{"formula": "Se1 Zn1", "sg": "F-43m, cubic", "case": "Se vacancy in the core of a perfect screw dislocation, Burgers vector 1/2⟨110⟩, line along ⟨110⟩, lowest core structure found, one defect per 16.0 Å of line", "xc": "HSE06 on r2SCAN geometries", "remark": "the same calculation in r2SCAN missed its lab check in Si; the core shifts or is rebuilt, so it depends on the defects' spacing", "segregation energy to the dislocation for charge state +2, sign chosen so that positive means attraction [eV]": 1.33, "segregation energy to the dislocation for charge state 0, sign chosen so that positive means attraction [eV]": 1.45}
{"formula": "ordered AlSb0.125As0.875", "sg": "F-43m, cubic", "case": "Mo interstitial, an ordered alloy", "xc": "r2SCAN with HSE06 band edges", "remark": "a lower state may be missing; less sure for a partly filled d or f shell", "(+/0) defect level above the top of the valence band [eV]": 0.97, "(+/0) defect level below the bottom of the conduction band [eV]": 0.69}
{"formula": "HfZrO4", "sg": "Pc", "case": "Al on Zr's site next to F on O's site, polar orthorhombic phase, Hf and Zr in alternate (001) planes, charge +1, spin 1/2, on the O site with 2 Hf and 1 Zr at a mean 2.11 Å, about C1 symmetry, nucleus: Zr with 7 O at 2.08 to 2.26 Å, 3.6 Å from the atom with the most spin", "xc": "DD-PBE0 on HSE06 geometries", "remark": "a lower, rearranged state exists; the isotropic part lacks core polarization", "⁹¹Zr anisotropic hyperfine coupling constant b (A∥ = a + 2b) [MHz]": -0.32}
{"formula": "AlF3 + SnCl4 → AlClF2 + SnCl3F (gas-phase ligand exchange)", "xc": "PW6B95-D3(BJ)//ωB97X-D3(BJ)", "remark": "not checked against measurements", "ΔrH(298 K) [kJ mol⁻¹]": 55.0}
{"formula": "TSA adsorbed on bare GaAs(110)", "case": "coverage 0.74 per nm², intact", "xc": "r2SCAN+rVV10", "shortest interfacial H-Ga bond, adsorbate H to substrate Ga [Å]": 2.08, "largest Δr(Si–H) upon adsorption [Å]": 0.035, "largest Δr(Si–N) upon adsorption [Å]": 0.024}
{"formula": "Al", "sg": "Fm-3m, cubic", "case": "randomly distributed substitutional Mg on Al sites, 12.0 per 100 lattice sites", "xc": "PBEsol", "typical Mg–Mg NN distance [Å]": 2.92, "typical nearest-neighbor distance from Mg to Al [Å]": 2.87, "typical Al–Al NN distance [Å]": 2.83}
{"formula": "gaseous VHEt2", "case": "name: diethylhydridovanadium", "xc": "ωB97M-V//ωB97X-D3(BJ)", "remark": "not checked against measurements", "EA_ad (rearranged anion structure) [eV]": 0.95}
{"formula": "a-InGaZnO (In:Ga:Zn = 1:2:1)", "case": "O atom (bonded to 2 Ga and 1 Zn at 1.83 to 1.99 Å), defect-free, quenched sample 6", "xc": "r2SCAN with semicore states", "remark": "such values missed their lab check; a learned potential made the glass", "¹⁷O C_Q [MHz]": -4.82}
{"formula": "B_Si + H near the HfO2/Si(001) interface", "case": "0.0 Å into the amorphous HfO2 from interface 1, the upper (001) face of Si against HfO2", "xc": "HSE06", "remark": "one site in one model; includes a wider rearrangement of the stack; the passivant doesn't stay bonded at the defect; not checked against measurements", "passivation energy relative to H2 molecules (negative if exothermic) with the Fermi level at Si midgap [eV]": -0.60}
{"formula": "monoclinic HfO2", "sg": "P21/c, monoclinic", "case": "pair made of an Al dopant on a Hf site and a Nb dopant on a Hf site, in its lowest form at each charge", "xc": "HSE06", "remark": "the supercell may bias an open shell's anisotropy; not checked against measurements", "formation enthalpy change ΔHf of the defect (q = -1, EF = E_VBM) at -1.5% hydrostatic volumetric strain [meV]": -105, "formation enthalpy change ΔHf of the defect (q = -1, EF = E_VBM) at +1.5% hydrostatic volumetric strain [meV]": 125, "formation energy at -2% (001) biaxial strain relative to the unstrained crystal, charge state -1, Fermi level at the valence band maximum [meV]": -416, "formation energy at +2% (001) biaxial strain relative to the unstrained crystal, charge state -1, Fermi level at the valence band maximum [meV]": 351, "change in defect formation energy at -1% strain under uniaxial stress along [100], charge state -1, Fermi level at the VBM [meV]": -1, "change in defect formation energy at +1% strain under uniaxial stress along [100], charge state -1, Fermi level at the VBM [meV]": 7}
{"formula": "Cu(dmap)2 adsorbed on Al-terminated θ-CuAl2(001) precovered with 16.4 H per nm²", "case": "1.83 nm² cell, dmap: 1-dimethylamino-2-propoxide", "xc": "rev-vdW-DF2", "remark": "the surface itself rearranges; a bond is so stretched that an adsorbate may be little more than its pieces; the layer rearranges into a higher form than its reference, and a lower one may exist; an adsorbed state may be short-lived; it may split as it lands; may include a further rebuilding of the surface", "longest C-N bond length in the adsorbate [Å]": 1.50, "length of the Cu–N bond in the adsorbed state [Å]": 2.08}
{"formula": "bare ZrN(100) following chlorine adsorption, 4.8 × 10¹⁴ cm⁻² Cl added", "case": "reaction Cl(g) → Cl(surface), 0.84 nm² cell", "xc": "r2SCAN+rVV10", "remark": "not checked against measurements", "integral reaction energy at this coverage, averaged from zero coverage [eV]": -4.61}